Calculated properties

compound, space group, case, method, remark, result
hexagonal BeTiB, P6̄m2, -, DFT-r2SCAN, -, DOS within ~0.4 eV of E_F 0.397 states/eV per atom
rhombohedral BiRuO₃, R3c, -, DFT-PBEsol, doubtful, DOS within ~0.4 eV of E_F 0.624 states/eV per atom
monoclinic NbWS₃Se, Cm, -, r2SCAN+D3(BJ), doubtful, DOS within ~0.4 eV of E_F 0.402 states/eV per atom
ZnSnTe2, P4/mmm, -, SCAN, doubtful, DOS within ~0.4 eV of E_F 0.269 states/eV per atom
tetragonal ZrCoNiSi₂, I4̄m2, "tantalum substituting for zirconium, 1 in 5", DFT-r2SCAN, -, DOS within ~0.4 eV of E_F 0.442 states/eV per atom; spin polarisation in the vicinity of the Fermi level 3.46 %; largest atomic spin magnetic moment 0.820 μ_B
FeCuIr4Se8, F-43m, "neutral Fe-on-Ir antisite, 28-atom cell", DFT (LDA), not the ground state, DOS within ~0.4 eV of E_F 0.599 states/eV per atom; spin polarisation in the vicinity of the Fermi level -35.02 %; total spin moment per cell 9.55 μ_B; largest atomic spin magnetic moment 3.241 μ_B
monoclinic AgAl₆, C2/m, -, DFT (LDA), -, DOS within ~0.4 eV of E_F 0.381 states/eV per atom
trigonal Ti₂NbAlC₂, P3m1, "molybdenum substituting for niobium (6-fold site), 1 in 8", DFT-PBE, -, DOS within ~0.4 eV of E_F 0.329 states/eV per atom
orthorhombic TaW₂MoSe₈, Pmm2, "neutral native tantalum interstitial, 24-atom cell", DFT-PBE, doubtful, DOS within ~0.4 eV of E_F 0.419 states/eV per atom
hexagonal Co₃Ga, P6₃/mmc, "aluminum substituting for gallium, 1 in 6", DFT-PBEsol, -, DOS within ~0.4 eV of E_F 1.346 states/eV per atom; spin polarisation in the vicinity of the Fermi level -65.47 %; total spin moment per cell 22.35 μ_B; largest atomic spin magnetic moment 1.289 μ_B
BAlSb2, R3m, "Ge substituting for B, 1 in 7", DFT-PBE, -, DOS within ~0.4 eV of E_F 0.132 states/eV per atom
orthorhombic TiTaC₂, Pmmn, "hafnium substituting for titanium, 1 in 8", DFT-r2SCAN, -, DOS within ~0.4 eV of E_F 0.282 states/eV per atom